Calculated properties

DFT (r2SCAN) gives In5SnAs3Te (P1) an energy of formation of -0.31 eV/atom.